DFT results

According to DFT (PBEsol), cubic double perovskite strontium aluminum niobate (biaxially strained by +1% in the (111) plane) has a strain energy per atom of 2.518 meV/atom and a ⟨σ$_{∥}$⟩ (tension positive) of 3.700 GPa.

According to hybrid DFT (HSE06), Pt$_{2}$CuAl (space group I4/mmm) (remark: without LO-TO splitting) has a highest phonon wavenumber at q = 0 (without LO–TO splitting) of 276 cm-1.